Calculated properties

formula & symmetry & system & experiment & functional & remark & result \\
\hline
Cs3CuAgI & P4/mmm & 1 + 1 superlattice & - & MS0 & doubtful: it includes the strain energy of another functional's geometry & ΔE$_f$ -0.4 eV per atom \\
scandium titanium gallium germanide Sc$_2$Ti$_2$GaGe & P4/nmm & 2:2 superlattice & - & DFT-r2SCAN & - & mass per unit volume 4.827 g/cc; mean nearest-neighbor separation 2.775 angstrom; cell length a 3.919 angstrom; length of lattice vector c 14.69 angstrom; Ge–neighbour distance averaged over the 9 closest atoms 2.800 angstrom; Ga–neighbour distance averaged over the 9 closest atoms 2.805 angstrom \\
intermetallic Ca$_3$Zn & P4/mmm & - & - & DFT (LDA) & - & near-Fermi-level density of states (DOS, window half-width ≈ 0.4 eV) 0.895 states/eV per atom \\
cubic perovskite SrNbO$_3$ & - & - & - & DFT-HSE06 & - & near-Fermi-level density of states (DOS, window half-width ≈ 0.4 eV) 0.210 states/eV per atom \\
silver gold oxide AgAuO$_2$ & P2/m & 1:1 superlattice & - & DFT-r2SCAN & - & absorption edge at α = 10 μm⁻¹ 0.649 eV; R at 589 nm 37.45 %; 589 nm refractive index 3.103; extinction coefficient κ (λ = 589 nm) 1.734; 193 nm refractive index 1.729; extinction coefficient κ (λ = 193 nm) 1.335 \\
Nb2CrIr & P4/mmm & - & - & BLYP & - & near-Fermi-level density of states (DOS, window half-width ≈ 0.4 eV) 0.764 states/eV per atom \\
PtAu3 & R-3m & - & - & DFT-r2SCAN & - & cell length a 2.877 angstrom; length of lattice vector c 28.31 angstrom; mass per unit volume 19.30 g/cc; mean nearest-neighbor separation 2.859 angstrom; Au–neighbour distance averaged over the 12 closest atoms 2.887 angstrom \\
intermetallic YbPtPb$_2$ & P4/mmm & - & - & SCAN & - & R at 589 nm 74.02 %; 589 nm refractive index 1.740; extinction coefficient κ (λ = 589 nm) 4.391; 193 nm refractive index 1.111; extinction coefficient κ (λ = 193 nm) 1.534 \\
3C-SiC & - & - & band gap = 2.3 eV (3C, indirect) & QSGW & - & theoretical band gap 2.5 eV \\
intermetallic Cu$_3$Ag$_3$Al$_2$ & Pmm2 & 1:1 superlattice & - & rev-vdW-DF2 & - & near-Fermi-level density of states (DOS, window half-width ≈ 0.4 eV) 0.311 states/eV per atom \\
SrMgCoGa2 & P4/mmm & - & - & DFT-HSE06 & - & near-Fermi-level density of states (DOS, window half-width ≈ 0.4 eV) 0.235 states/eV per atom; spin polarization near the Fermi level 48.69 % \\
tantalum titanium silicide TaTiSi$_2$ & P2$_1$/m & 4:4 superlattice & - & DFT (LDA) & doubtful: it includes the strain energy of another functional's geometry & ΔE$_f$ -0.7 eV per atom \\